DFT results

Q: What does DFT-HSE06 give for monoclinic Hf<sub>3</sub>NiS<sub>6</sub> in #12?
A: The calculated bandgap is 0.92 eV.

Task: estimate the DD-RSH-CAM with spin-orbit coupling result for rhombohedral CaSrO<sub>2</sub> in #166.
Answer: calculated bandgap 6.54 eV